Compound & Case & Theory & Remark & Root-mean-square width of the entire electron spin resonance spectrum arising from indium, gallium and hydrogen hyperfine interactions [mT] & Standard deviation of the full EPR spectrum due to In, Ga and H hyperfine splittings excluding the largest-contributing nucleus [mT] & Unpaired-spin participation ratio relative to the cell size (about 170 atoms) \\
\hline
non-crystalline InGaZnO4 & O vacancy (charge +1; the missing O was bonded to 2 In and 2 Ga; nearest metals In at 2.0 Å, Ga at 2.1 Å, Ga at 2.3 Å, In at 2.6 Å and Zn at 2.9 Å) & r2SCAN & not checked against measurements; a learned potential made the glass; it may ionize in a larger cell; this form is never the stable one in HSE06 & 190.6 & 29.5 & 0.078 \\